Computed values

r2SCAN gives PdCu4Au2 (space group #115) a DOS within ~0.4 eV of E_F of 0.268 states/eV per atom.
HSE06 gives substitutional Fe on the Cr site in CrPd3Au2 (space group #10) (1/4 substitution) (remark: doubtful: it includes the strain energy of another functional's geometry) a substitution energy of -0.1 eV.